When cubic CaZrO3 [Pm-3m] is calculated with GW (G0W0@PBEsol), the calculated band gap E_g is 5.1 eV.